Calculated properties

At the DFT-PBEsol level, Ge$_2$N$_2$O [Cmc2$_1$] (-2.4% equibiaxial strain in (100)) shows a theoretical band gap of 2.7 eV.